Crystal & Symmetry & Case & Functional & Remark & Result \\
\hline
orthorhombic YAsTe & Pnma & (101) facet, top layer YTe, then Te & r2SCAN+rVV10 & - & surface energy 0.85 J/m2 \\
NbO & Pm-3m & dilute Co solute & r²SCAN & it replaces Nb & heat of solution at saturation 1.54 eV; change of volume -3.5 Å³ per solute atom; solute moment 1.9 μB \\